Ir [Fm-3m], Al-C pair (Al on Ir's site and interstitial C), 108-site supercell, 3.40 Å apart, sharing 3 host neighbours, C beside 6 Ir by r²SCAN → shortest carbon-iridium distance 2.03 Å